Simulation summary

We ran r²SCAN+rVV10 on Cs2Ag (P-3m1) (remark: the magnetic order is undecided) and found that its total magnetic moment per atom is 0.16 Bohr magnetons per atom.